Relaxed structures from a DFT study of an O vacancy near the interface of amorphous HfO2 on amorphous SiO2 (model 2)

They can include metastable forms and reference structures, such as a clean host or a free molecule. Learned potentials proposed many of the starting structures, and made any amorphous part.

A reaction's end (H2Hf40O149Si35), relaxed in r2SCAN under constraints:
226
Lattice="11 0 0 0 11 0 0 0 24.807" pbc="T T T"
O 3.114 1.67 0.007
Hf 7.71 1.768 0.314
O 4.959 9.385 0.445
O 7.244 8.029 0.489
O 2.424 9.89 0.454
Hf 1.398 0.727 0.674
O 0.74 7.669 0.69
O 8.713 3.332 1.041
Hf 6.635 4.504 1.094
O 5.318 6.161 1.151
Hf 8.608 9.272 1.295
O 4.529 3.837 1.432
Hf 10.527 4.198 1.468
Hf 4.509 1.858 1.622
O 0.281 2.209 1.631
Hf 3.36 5.541 1.629
O 8.221 0.226 1.724
Hf 5.397 8.029 1.836
O 6.513 2.282 2
O 3.365 7.746 1.954
O 1.546 4.487 2.152
Hf 1.538 8.692 2.151
O 0.64 10.653 2.228
O 9.895 8.513 2.495
O 2.736 1.245 2.583
O 7.375 5.264 2.68
O 6.828 9.219 2.838
O 5.104 0.312 2.895
O 10.237 5.481 2.986
Hf 7.057 0.362 3.367
Hf 0.657 1.385 3.532
O 1.145 7.241 3.586
O 3.25 5.647 3.67
O 5.402 7.203 3.913
Hf 1.247 5.159 4.019
Hf 10.098 7.295 4.025
O 2.281 9.634 4.136
Hf 3.607 0.188 4.307
O -0.001 3.192 4.367
Hf 7.174 5.523 4.569
O 7.548 1.778 4.698
O 10.194 0.753 4.774
O 8.231 7.296 4.803
O 7.885 10.139 4.917
O 1.974 1.323 5.04
O 5.495 4.425 5.008
Hf 6.461 8.599 5.012
O 4.455 1.888 5.068
O 4.98 9.998 5.232
O 10.707 8.877 5.251
O 8.114 4.07 5.421
Hf 4.24 6.008 5.412
O 10.952 5.964 5.493
Hf 9.434 2.58 5.659
O 2.401 4.537 5.658
Hf 1.649 8.947 5.93
Hf 6.172 2.675 5.969
O 6.249 6.67 6.144
Hf 9.47 10.352 6.132
Hf 2.902 2.732 6.22
O 3.04 7.489 6.187
O 2.821 10.4 6.809
O 6.049 0.904 7.045
O 6.343 8.931 7.043
O 8.918 1.072 7.11
O 10.01 3.777 7.234
O 4.533 3.141 7.261
Hf 0.057 5.531 7.389
O 8.918 8.923 7.534
O 0.322 10.079 7.453
Hf 4.868 10.255 7.519
O 4.357 5.686 7.627
O 0.989 7.507 7.726
O 1.845 2.168 7.78
O 7.158 3.255 7.76
Hf 7.459 7.361 7.774
O 9.396 6.463 8.063
O 1.806 5.002 8.27
Hf 2.957 6.855 8.327
Hf 1.73 0.159 8.607
Hf 7.292 1.242 8.718
Hf 10.486 8.53 8.735
O 3.936 8.629 8.749
Hf 5.314 4.163 8.819
O 6.985 5.542 8.795
Hf 8.705 4.273 8.945
O 3.637 0.526 9.039
O 6.056 10.598 9.133
Hf 1.476 3.377 9.5
O 7.151 8.085 9.536
O 10.68 4.547 9.55
O 0.503 1.44 9.663
O 5.859 2.364 9.699
O 8.836 2.429 9.722
O 3.483 3.472 9.972
O 1.682 9.547 9.996
O 10.213 9.92 10.19
O 8.05 0.103 10.317
O 2.897 6.762 10.374
O 10.753 7.384 10.429
O 5.152 5.339 10.496
O 8.63 5.42 10.746
Hf 9.853 0.87 10.799
Hf 4.409 1.373 10.784
Hf 3.489 8.72 10.807
Hf 6.546 9.635 10.834
Hf 6.794 6.481 10.954
O 4.572 10.362 11.242
O 1.433 4.517 11.263
O 5.308 7.982 11.265
Hf 10.584 5.527 11.409
H 0.147 2.444 11.494
Hf 3.422 5.03 11.6
H 10.534 2.881 11.719
Hf 0.278 8.982 11.748
O 2.645 1.664 11.755
O 7.873 8.106 11.862
O 5.969 1.285 12.082
O 0.431 0.251 12.189
O 8.706 1.552 12.557
O 2.189 8.973 12.614
O 4.655 3.967 12.8
O 6.507 5.879 12.818
O 0.325 7.052 12.79
O 7.337 10.269 12.834
Si 1.64 1.119 12.9
Si 7.202 0.939 13
Si 8.906 3.295 12.987
O 9.829 9.365 13.044
O 7.291 3.444 13.163
O 2.768 6.051 13.221
Si 8.302 8.933 13.163
Si 6.047 4.477 13.446
O 0.423 4.862 13.741
O 1.073 2.328 13.822
Si 1.314 6.242 13.841
O 2.461 0.181 13.94
Si 2.38 9.595 14.138
O 9.639 3.12 14.471
O 7.919 8.236 14.55
O 6.96 1.116 14.576
Si 0.215 3.467 14.567
O 3.733 8.961 14.705
O 5.989 4.552 15.07
O 1.137 9.294 15.152
O 1.324 6.777 15.378
O 8.293 5.816 15.624
O 5.945 9.931 15.71
Si 6.123 0.522 15.807
Si 8.485 7.428 15.832
O 4.632 1.166 15.942
O 10.02 7.847 15.981
Si 4.667 8.986 16.009
O 0.706 3.802 16.059
Si 0.605 8.061 16.085
Si 7.122 4.811 16.186
O 5.189 7.502 16.314
O 7.705 3.427 16.781
O 2.655 2.458 17.041
O 6.939 0.924 17.145
O 7.642 7.828 17.166
Si 4.114 1.864 17.321
O 3.836 9.506 17.291
Si 1.362 3.321 17.443
O 6.429 5.524 17.464
Si 6.215 7.107 17.509
Si 6.863 2.434 17.741
O 0.905 8.283 17.665
O 5.291 2.889 17.769
O 0.181 2.537 18.253
O 3.976 0.805 18.535
O 1.893 4.491 18.451
Si 3.619 10.253 18.71
O 5.593 7.512 18.907
Si 0.832 9.085 19.091
O 2.093 10.073 19.149
O 7.471 2.379 19.212
O 10.549 10.068 19.245
O 9.605 4.309 19.541
Si 10.593 3.009 19.693
O 4.546 9.67 19.888
Si 2.054 4.402 20.076
O 8.156 10.918 20.118
Si 5.216 8.264 20.266
Si 8.149 1.506 20.374
O 9.736 1.873 20.433
O 0.827 8.114 20.388
Si 9.464 10.008 20.447
O 3.506 3.854 20.523
O 7.84 6.212 20.502
O 9.037 8.467 20.478
O 0.885 3.392 20.601
O 1.848 5.832 20.748
Si 9.061 5.181 20.801
O 4.262 7.314 21.148
O 6.551 8.524 21.115
O 10.291 6.08 21.276
Si 0.715 6.811 21.343
Si 7.902 7.661 21.25
O 5.945 4.126 21.607
O 7.346 1.901 21.716
Si 4.366 3.949 21.888
O 10.027 10.386 21.913
O 8.55 4.2 21.988
Si 7.191 3.398 22.342
O 4.21 2.475 22.612
O 3.912 5.278 22.724
Si 4.301 6.879 22.712
O 8.239 7.515 22.832
O 0.94 7.079 22.913
O 3.882 10.739 23.206
O 5.785 6.964 23.318
O 3.475 8.071 23.482
Si 9.967 10.828 23.463
Si 4.231 1.258 23.663
O 8.82 0.927 23.769
O 0.386 0.487 23.86
O 6.884 3.241 23.928
Si 7.24 7.004 24.001
Si 3.687 9.476 24.279
Si 0.966 6.475 24.431
O 9.615 9.608 24.481
O 7.652 5.603 24.608
O 5.523 1.203 24.683
O 10.872 5.287 24.7
O 2.417 5.839 24.758

A reaction's end (H2Hf40O149Si35), relaxed in r2SCAN:
226
Lattice="11 0 0 0 11 0 0 0 24.807" pbc="T T T"
O 3.093 1.671 0.03
O 2.455 5.803 0.038
Hf 7.701 1.767 0.323
O 7.232 8.014 0.517
O 4.933 9.368 0.453
O 2.41 9.879 0.477
Hf 1.372 0.716 0.654
O 0.768 7.653 0.664
O 8.705 3.319 1.039
Hf 6.584 4.496 1.083
O 5.286 6.15 1.209
Hf 8.604 9.271 1.305
O 4.492 3.837 1.506
Hf 10.517 4.183 1.488
O 0.287 2.206 1.591
O 8.215 0.227 1.722
Hf 4.475 1.857 1.654
Hf 3.316 5.535 1.768
Hf 5.372 8.031 1.849
O 6.494 2.264 2.012
O 3.345 7.707 2.027
O 1.516 4.492 2.214
Hf 1.496 8.689 2.156
O 0.62 10.665 2.217
O 9.973 8.542 2.441
O 2.709 1.252 2.628
O 7.383 5.232 2.638
O 6.812 9.24 2.822
O 5.065 0.329 2.934
O 10.204 5.507 2.979
Hf 7.028 0.382 3.354
Hf 0.656 1.387 3.507
O 1.166 7.225 3.593
O 3.191 5.468 3.91
O 5.361 7.253 3.941
Hf 10.111 7.324 4.009
Hf 1.125 5.127 4.097
O 2.282 9.648 4.116
O 10.881 3.179 4.24
Hf 3.581 0.212 4.375
Hf 7.258 5.496 4.526
O 8.213 7.338 4.637
O 7.513 1.785 4.702
O 10.199 0.737 4.759
O 7.914 10.155 4.888
O 5.548 4.459 4.977
Hf 6.515 8.618 4.997
O 1.911 1.372 5.085
O 4.383 1.944 5.1
O 10.735 8.907 5.199
O 5.029 10.03 5.228
O 8.168 4.074 5.408
Hf 4.381 6.107 5.436
O 10.846 6.037 5.499
Hf 9.418 2.546 5.625
O 1.804 4.41 5.925
Hf 1.669 8.907 5.896
Hf 6.125 2.692 5.959
O 6.386 6.641 6.108
Hf 9.496 10.34 6.097
O 3.083 7.483 6.185
Hf 2.808 2.753 6.312
O 2.863 10.402 6.728
O 6.024 0.931 7.036
O 6.378 8.876 7.017
O 8.911 1.023 7.104
O 4.505 3.241 7.239
O 10.06 3.69 7.187
Hf 0.272 5.345 7.345
O 8.965 8.849 7.446
O 0.385 10.006 7.422
Hf 4.919 10.23 7.479
O 4.455 5.748 7.599
O 7.162 3.255 7.727
Hf 7.553 7.291 7.738
O 1.044 7.439 7.685
O 1.95 2.146 7.933
O 9.464 6.346 8.006
Hf 2.984 6.813 8.355
O 1.947 5.005 8.461
Hf 1.82 0.077 8.566
Hf 7.341 1.232 8.678
Hf 10.525 8.48 8.654
O 3.944 8.652 8.741
Hf 5.334 4.149 8.831
O 7.037 5.514 8.818
Hf 8.773 4.28 8.86
O 3.736 0.479 9.007
O 6.185 10.529 9.037
O 0.462 1.239 9.511
O 10.771 4.503 9.461
O 7.274 8.034 9.5
O 5.889 2.331 9.679
O 8.844 2.445 9.671
Hf 1.438 3.17 9.789
O 1.737 9.576 10.027
O 3.556 3.437 10.062
O 10.207 9.857 10.139
O 10.886 7.371 10.344
O 8.059 0.155 10.36
O 2.973 6.803 10.419
O 5.202 5.336 10.497
Hf 9.91 0.933 10.744
Hf 4.433 1.395 10.739
O 8.741 5.373 10.745
Hf 6.639 9.586 10.738
Hf 3.557 8.751 10.792
Hf 6.868 6.45 10.927
H 10.961 2.634 11.237
O 5.39 7.964 11.219
O 4.691 10.373 11.191
O 1.494 4.59 11.296
Hf 10.7 5.61 11.25
O 2.508 1.688 11.535
Hf 3.467 5.074 11.606
Hf 0.286 9.022 11.706
O 7.967 8.059 11.822
O 0.382 0.255 12.167
O 5.894 1.365 12.168
H 9.428 3.84 12.246
O 8.615 1.487 12.643
O 2.207 9 12.602
O 0.324 7.09 12.731
Si 1.596 1.165 12.784
O 6.619 5.844 12.797
O 7.277 10.189 12.788
O 4.667 4.043 12.872
Si 7.101 0.82 13.011
O 9.832 9.381 13.037
Si 8.32 8.9 13.134
Si 8.772 3.027 13.259
O 2.739 6.046 13.251
O 7.261 3.444 13.466
Si 6.04 4.549 13.536
O 1.124 2.401 13.72
O 0.322 4.91 13.713
O 2.475 0.247 13.806
Si 1.269 6.276 13.813
Si 2.385 9.666 14.104
Si 0.281 3.5 14.526
O 7.898 8.225 14.521
O 6.945 0.983 14.598
O 9.726 3.023 14.556
O 3.728 9.053 14.729
O 5.928 4.763 15.143
O 1.147 9.382 15.139
O 1.251 6.845 15.338
O 8.317 5.857 15.684
Si 8.472 7.483 15.84
O 5.936 9.888 15.839
Si 6.109 0.477 15.864
O 4.617 1.125 15.966
O 0.814 3.85 15.994
O 9.989 7.969 15.985
Si 0.584 8.147 16.063
Si 4.614 8.985 16.067
Si 7.106 4.892 16.236
O 5.12 7.492 16.369
O 7.643 3.456 16.747
O 2.613 2.382 17.045
O 6.932 0.954 17.169
O 7.603 7.893 17.152
Si 4.088 1.839 17.333
O 3.771 9.499 17.344
Si 1.372 3.334 17.41
Si 6.196 7.157 17.543
O 6.464 5.578 17.553
O 0.9 8.333 17.65
Si 6.821 2.472 17.735
O 5.242 2.902 17.751
O 0.121 2.625 18.18
O 1.946 4.478 18.416
O 3.98 0.802 18.568
Si 3.575 10.262 18.758
O 5.599 7.586 18.941
Si 0.799 9.101 19.097
O 7.429 2.44 19.207
O 2.045 10.111 19.19
O 10.503 10.068 19.232
O 9.574 4.36 19.54
Si 10.557 3.056 19.645
Si 2.055 4.399 20.045
O 4.485 9.684 19.952
O 8.12 10.953 20.081
Si 8.121 1.541 20.346
Si 5.186 8.29 20.314
O 9.71 1.903 20.371
O 0.796 8.12 20.392
Si 9.414 10.029 20.429
O 0.867 3.399 20.543
O 3.489 3.846 20.535
O 7.805 6.236 20.534
O 8.98 8.491 20.478
O 1.825 5.838 20.683
Si 9.033 5.21 20.819
O 4.245 7.303 21.168
O 6.511 8.556 21.175
O 10.269 6.103 21.298
Si 0.712 6.801 21.338
Si 7.864 7.686 21.279
O 5.919 4.134 21.628
O 7.337 1.918 21.704
Si 4.34 3.946 21.907
O 9.976 10.412 21.893
O 8.53 4.213 21.993
Si 7.173 3.405 22.35
O 4.186 2.473 22.63
O 3.872 5.274 22.735
Si 4.272 6.872 22.734
O 1.003 6.995 22.909
O 8.212 7.529 22.856
O 3.855 10.74 23.225
O 5.751 6.966 23.35
Si 9.933 10.834 23.449
O 3.443 8.068 23.493
Si 4.211 1.258 23.686
O 0.373 0.452 23.838
O 8.813 0.954 23.763
O 6.859 3.231 23.931
Si 7.214 7.004 24.019
Si 3.66 9.47 24.289
Si 1.011 6.428 24.448
O 9.561 9.616 24.463
O 7.611 5.589 24.598
O 5.497 1.201 24.705
O 10.904 5.251 24.714

A reaction's end (H2Hf40O149Si35), relaxed in r2SCAN under constraints:
226
Lattice="11 0 0 0 11 0 0 0 24.807" pbc="T T T"
O 3.116 1.673 0.008
Hf 7.713 1.771 0.313
O 4.962 9.389 0.445
O 7.247 8.031 0.488
O 2.426 9.894 0.455
Hf 1.399 0.73 0.674
O 0.743 7.672 0.691
O 8.714 3.335 1.04
Hf 6.637 4.506 1.095
O 5.32 6.164 1.15
Hf 8.61 9.275 1.293
O 4.532 3.84 1.432
Hf 10.529 4.201 1.468
Hf 4.512 1.861 1.622
O 0.283 2.213 1.632
Hf 3.362 5.544 1.627
O 8.224 0.229 1.722
Hf 5.4 8.032 1.836
O 6.516 2.284 2
O 3.368 7.749 1.954
O 1.547 4.49 2.151
Hf 1.541 8.696 2.151
O 0.642 10.657 2.228
O 9.896 8.517 2.493
O 2.739 1.249 2.584
O 7.377 5.266 2.681
O 6.831 9.223 2.837
O 5.106 0.315 2.895
O 10.239 5.485 2.986
Hf 7.06 0.365 3.366
Hf 0.658 1.388 3.532
O 1.147 7.245 3.585
O 3.252 5.651 3.669
O 5.404 7.207 3.912
Hf 1.249 5.164 4.018
Hf 10.1 7.299 4.024
O 2.283 9.639 4.136
Hf 3.609 0.192 4.307
O 0.001 3.196 4.367
Hf 7.175 5.528 4.57
O 7.55 1.782 4.697
O 10.196 0.756 4.775
O 8.233 7.3 4.803
O 7.888 10.143 4.917
O 1.976 1.327 5.04
O 5.496 4.431 5.009
Hf 6.463 8.604 5.012
O 4.458 1.893 5.066
O 4.982 10.001 5.233
O 10.709 8.881 5.251
O 8.113 4.073 5.423
Hf 4.242 6.014 5.41
O 10.953 5.968 5.492
Hf 9.435 2.584 5.659
O 2.404 4.542 5.656
Hf 1.65 8.955 5.93
Hf 6.174 2.68 5.967
O 6.25 6.678 6.144
Hf 9.472 10.356 6.133
Hf 2.904 2.737 6.217
O 3.041 7.495 6.185
O 2.824 10.409 6.808
O 6.05 0.91 7.046
O 6.348 8.939 7.043
O 8.918 1.076 7.11
O 10.011 3.782 7.234
O 4.534 3.144 7.26
Hf 0.056 5.537 7.386
O 8.923 8.928 7.538
O 0.324 10.085 7.452
Hf 4.87 10.259 7.519
O 4.356 5.69 7.625
O 0.99 7.512 7.726
O 1.847 2.177 7.779
O 7.157 3.259 7.761
Hf 7.461 7.368 7.776
O 9.397 6.466 8.064
O 1.806 5.008 8.267
Hf 2.959 6.862 8.323
Hf 1.73 0.164 8.606
Hf 7.29 1.247 8.718
Hf 10.491 8.535 8.741
O 3.938 8.637 8.742
Hf 5.316 4.167 8.816
O 6.984 5.548 8.789
Hf 8.705 4.277 8.944
O 3.633 0.533 9.049
O 6.055 10.603 9.136
Hf 1.478 3.387 9.492
O 7.153 8.093 9.538
O 10.678 4.546 9.554
O 0.499 1.438 9.656
O 5.857 2.369 9.7
O 8.838 2.432 9.722
O 3.481 3.47 9.976
O 1.675 9.545 9.989
O 10.21 9.923 10.2
O 8.054 0.105 10.313
O 2.905 6.773 10.368
O 10.748 7.387 10.434
O 5.154 5.345 10.49
O 8.626 5.426 10.739
Hf 9.849 0.87 10.798
Hf 4.405 1.384 10.792
Hf 3.487 8.73 10.8
Hf 6.543 9.643 10.84
Hf 6.794 6.487 10.952
O 1.446 4.553 11.246
O 4.568 10.37 11.247
O 5.306 7.989 11.262
Hf 10.58 5.521 11.415
H 0.373 2.423 11.523
H 10.765 2.87 11.641
Hf 3.427 5.043 11.598
O 2.646 1.668 11.781
Hf 0.275 8.977 11.754
O 7.867 8.11 11.867
O 5.979 1.282 12.075
O 0.435 0.25 12.196
O 8.716 1.56 12.553
O 2.189 8.966 12.609
O 4.655 3.963 12.792
O 6.502 5.878 12.814
O 0.323 7.041 12.797
O 7.347 10.278 12.835
Si 1.645 1.105 12.924
Si 7.211 0.949 12.999
Si 8.908 3.312 12.98
O 9.832 9.358 13.052
O 7.29 3.442 13.155
O 2.778 6.06 13.223
Si 8.302 8.935 13.168
Si 6.045 4.474 13.441
O 0.45 4.84 13.735
Si 1.321 6.232 13.842
O 2.474 0.162 13.95
O 1.073 2.298 13.865
Si 2.386 9.575 14.137
O 9.637 3.128 14.467
O 6.962 1.124 14.574
Si 0.215 3.459 14.576
O 7.916 8.238 14.555
O 3.736 8.936 14.701
O 5.989 4.547 15.066
O 1.141 9.277 15.149
O 1.322 6.761 15.381
O 8.29 5.814 15.621
O 5.942 9.934 15.695
Si 6.122 0.524 15.8
Si 8.485 7.425 15.833
O 4.632 1.17 15.936
O 10.02 7.841 15.98
Si 4.673 8.98 16.003
O 0.691 3.806 16.071
Si 0.606 8.048 16.086
Si 7.122 4.806 16.183
O 5.199 7.5 16.315
O 7.704 3.422 16.777
O 2.658 2.469 17.032
O 6.935 0.919 17.142
O 7.647 7.822 17.171
Si 4.112 1.867 17.315
O 3.841 9.507 17.282
Si 1.361 3.322 17.447
O 6.43 5.518 17.462
Si 6.219 7.101 17.512
Si 6.863 2.43 17.739
O 0.907 8.274 17.665
O 5.292 2.886 17.769
O 0.19 2.529 18.261
O 3.965 0.806 18.526
O 1.892 4.492 18.456
Si 3.623 10.252 18.702
O 5.593 7.502 18.909
Si 0.835 9.079 19.09
O 2.102 10.059 19.149
O 7.475 2.375 19.208
O 10.555 10.067 19.245
O 9.611 4.306 19.542
Si 10.597 3.006 19.698
O 4.562 9.675 19.875
Si 2.055 4.402 20.08
O 8.161 10.915 20.116
Si 5.221 8.267 20.263
Si 8.151 1.503 20.374
O 9.738 1.872 20.437
O 0.827 8.109 20.388
Si 9.47 10.007 20.446
O 3.508 3.854 20.523
O 7.846 6.211 20.5
O 9.044 8.466 20.479
O 0.888 3.391 20.608
Si 9.065 5.178 20.801
O 1.853 5.831 20.752
O 6.557 8.523 21.11
O 4.26 7.328 21.15
Si 7.907 7.66 21.248
O 10.294 6.076 21.279
Si 0.717 6.809 21.345
O 5.948 4.127 21.606
O 7.346 1.9 21.714
Si 4.369 3.952 21.888
O 10.031 10.387 21.912
O 8.553 4.198 21.986
Si 7.193 3.397 22.341
O 4.212 2.479 22.614
O 3.916 5.284 22.721
Si 4.303 6.885 22.711
O 8.242 7.515 22.831
O 0.942 7.082 22.913
O 3.884 10.743 23.206
O 5.787 6.97 23.316
O 3.476 8.073 23.486
Si 9.97 10.831 23.461
Si 4.232 1.261 23.663
O 8.822 0.93 23.768
O 0.389 0.489 23.86
O 6.886 3.242 23.926
Si 7.242 7.006 23.999
Si 3.689 9.479 24.28
Si 0.968 6.477 24.432
O 9.617 9.61 24.479
O 7.652 5.604 24.607
O 5.525 1.205 24.683
O 10.873 5.29 24.7
O 2.419 5.84 24.757

A reaction's end (H2Hf40O149Si35), relaxed in r2SCAN:
226
Lattice="11 0 0 0 11 0 0 0 24.807" pbc="T T T"
O 3.106 1.657 0.024
Hf 7.708 1.758 0.325
O 7.242 8.01 0.5
O 4.957 9.368 0.45
O 2.425 9.875 0.464
Hf 1.386 0.707 0.668
O 0.741 7.665 0.68
O 8.714 3.317 1.043
Hf 6.625 4.492 1.088
O 5.308 6.143 1.149
Hf 8.611 9.254 1.3
O 4.52 3.825 1.444
Hf 10.532 4.186 1.468
Hf 4.501 1.848 1.64
O 0.288 2.197 1.621
O 8.213 0.208 1.722
Hf 3.346 5.525 1.652
Hf 5.392 8.008 1.837
O 6.507 2.273 2.007
O 3.361 7.718 1.968
O 1.541 4.477 2.16
Hf 1.533 8.678 2.155
O 0.636 10.641 2.225
O 9.902 8.49 2.493
O 2.729 1.238 2.615
O 7.388 5.268 2.654
O 6.826 9.199 2.833
O 5.093 0.31 2.917
O 10.236 5.465 2.99
Hf 7.049 0.344 3.368
Hf 0.679 1.38 3.527
O 1.161 7.22 3.589
O 3.248 5.584 3.712
O 5.401 7.179 3.913
Hf 1.237 5.13 4.045
Hf 10.113 7.268 4.032
O 2.295 9.62 4.118
Hf 3.602 0.183 4.349
O 10.993 3.179 4.342
Hf 7.192 5.491 4.547
O 7.55 1.756 4.695
O 10.205 0.737 4.755
O 8.243 7.274 4.806
O 7.908 10.115 4.893
O 5.51 4.399 4.976
Hf 6.486 8.568 4.99
O 1.958 1.333 5.079
O 4.435 1.886 5.1
O 10.732 8.864 5.225
O 5.024 9.989 5.22
O 8.132 4.049 5.404
Hf 4.274 5.989 5.425
O 10.962 5.957 5.503
Hf 9.443 2.557 5.641
O 2.315 4.523 5.742
Hf 1.674 8.899 5.904
Hf 6.173 2.662 5.962
O 6.279 6.614 6.13
Hf 9.492 10.331 6.091
O 3.083 7.465 6.187
Hf 2.887 2.727 6.286
O 2.869 10.385 6.739
O 6.066 0.894 7.026
O 6.386 8.872 7.012
O 8.935 1.032 7.101
O 10.047 3.729 7.2
O 4.555 3.15 7.265
Hf 0.176 5.443 7.406
O 0.378 10.037 7.415
O 8.96 8.88 7.485
Hf 4.923 10.218 7.475
O 4.412 5.678 7.637
O 7.18 3.236 7.741
Hf 7.527 7.3 7.722
O 1.032 7.476 7.698
O 1.921 2.175 7.896
O 9.451 6.386 8.032
Hf 2.975 6.802 8.345
O 1.876 5.003 8.4
Hf 1.817 0.107 8.547
Hf 7.342 1.218 8.687
Hf 10.529 8.539 8.68
O 3.953 8.633 8.731
Hf 5.33 4.141 8.833
O 7.03 5.51 8.809
Hf 8.75 4.263 8.889
O 3.732 0.488 8.996
O 6.177 10.52 9.042
O 0.464 1.256 9.519
O 10.737 4.517 9.488
O 7.243 8.025 9.493
O 5.892 2.319 9.688
O 8.839 2.44 9.692
Hf 1.417 3.194 9.751
O 3.536 3.45 10.04
O 1.724 9.575 9.998
O 10.205 9.884 10.167
O 8.056 0.151 10.37
O 2.966 6.791 10.402
O 10.871 7.387 10.356
O 5.203 5.323 10.509
Hf 4.428 1.389 10.74
Hf 6.629 9.583 10.741
Hf 9.912 0.942 10.761
O 8.721 5.378 10.762
Hf 3.548 8.746 10.773
Hf 6.856 6.45 10.93
H 10.957 2.638 11.245
O 5.375 7.964 11.225
O 4.677 10.371 11.182
O 1.482 4.606 11.279
Hf 10.686 5.623 11.27
O 2.523 1.695 11.551
Hf 3.461 5.066 11.603
Hf 0.289 9.033 11.723
O 7.96 8.066 11.814
O 0.393 0.261 12.18
O 5.887 1.359 12.173
H 9.436 3.844 12.254
O 8.614 1.491 12.647
O 2.215 9.009 12.592
O 0.327 7.101 12.744
Si 1.608 1.173 12.794
O 6.603 5.856 12.806
O 7.269 10.19 12.794
O 4.662 4.039 12.873
Si 7.098 0.822 13.013
O 9.825 9.386 13.039
Si 8.313 8.902 13.131
O 2.74 6.046 13.245
Si 8.773 3.032 13.263
O 7.262 3.453 13.455
Si 6.034 4.552 13.537
O 1.132 2.407 13.731
O 0.324 4.915 13.713
O 2.486 0.25 13.814
Si 1.275 6.278 13.816
Si 2.395 9.668 14.098
Si 0.284 3.505 14.532
O 7.894 8.218 14.514
O 6.949 0.994 14.6
O 9.729 3.028 14.56
O 3.733 9.049 14.726
O 5.927 4.752 15.146
O 1.149 9.378 15.121
O 1.265 6.843 15.342
O 8.317 5.852 15.677
Si 8.477 7.477 15.83
O 5.938 9.896 15.833
Si 6.112 0.485 15.866
O 4.622 1.138 15.969
O 0.82 3.861 15.999
O 9.995 7.961 15.964
Si 0.588 8.148 16.052
Si 4.621 8.987 16.063
Si 7.108 4.889 16.236
O 5.132 7.495 16.362
O 7.651 3.457 16.752
O 2.624 2.403 17.062
O 7.616 7.892 17.145
O 6.936 0.956 17.171
Si 4.097 1.849 17.34
O 3.779 9.5 17.341
Si 1.379 3.352 17.419
Si 6.207 7.161 17.538
O 6.47 5.582 17.551
O 0.898 8.346 17.636
Si 6.83 2.473 17.741
O 5.253 2.909 17.759
O 0.132 2.631 18.183
O 1.94 4.501 18.429
O 3.994 0.803 18.567
Si 3.581 10.265 18.754
O 5.614 7.602 18.932
Si 0.802 9.114 19.082
O 7.436 2.436 19.213
O 2.045 10.127 19.172
O 10.507 10.078 19.23
O 9.566 4.356 19.529
Si 10.56 3.06 19.645
O 4.477 9.68 19.954
Si 2.054 4.413 20.059
O 8.129 10.95 20.09
Si 5.195 8.293 20.31
Si 8.133 1.538 20.351
O 9.721 1.902 20.37
O 0.805 8.124 20.368
Si 9.425 10.03 20.434
O 0.863 3.414 20.549
O 3.488 3.848 20.536
O 7.804 6.24 20.525
O 8.991 8.492 20.475
O 1.834 5.846 20.72
Si 9.032 5.212 20.805
O 4.263 7.291 21.156
O 6.521 8.563 21.171
O 10.272 6.105 21.269
Si 0.704 6.821 21.331
Si 7.871 7.689 21.273
O 5.929 4.12 21.619
O 7.356 1.914 21.711
Si 4.351 3.939 21.901
O 9.993 10.408 21.898
O 8.536 4.219 21.986
Si 7.186 3.404 22.349
O 4.197 2.465 22.624
O 3.894 5.267 22.734
Si 4.295 6.863 22.723
O 8.231 7.526 22.846
O 0.948 7.063 22.903
O 3.877 10.731 23.217
O 5.78 6.947 23.325
O 3.472 8.062 23.484
Si 9.951 10.825 23.457
Si 4.223 1.249 23.678
O 8.819 0.933 23.772
O 0.383 0.461 23.85
O 6.878 3.229 23.932
Si 7.235 6.993 24.008
Si 3.685 9.464 24.286
Si 0.97 6.465 24.429
O 9.595 9.602 24.472
O 7.648 5.586 24.598
O 5.514 1.195 24.696
O 10.875 5.278 24.699
O 2.418 5.83 24.771
